Computed values

## Ni_3 adsorbed on pristine rutile TiO2(110), lowest in energy among the flat-lying isomers
r2SCAN+rVV10 results
remark: depends on the slab's thickness
shortest Ni-Ni distance within the cluster: 2.29 Å
shortest distance to a surface O atom: 1.95 Å
net Bader charge on the cluster: 1.14 e
net Hirshfeld spin moment on the cluster: 3.1 μB
adhesion energy against the free cluster frozen in this shape (positive if bound): 5.08 eV

## Ni4 cluster on Pt(111), lowest-energy 3D or upright configuration
r2SCAN+rVV10 results
shortest Ni-Ni distance within the cluster: 2.28 Å
shortest distance to a surface Pt atom: 2.50 Å
net Bader charge on the cluster: 1.08 e
net Hirshfeld spin moment on the cluster: 4.6 μB
adhesion energy against the free cluster frozen in this shape (positive if bound): 9.20 eV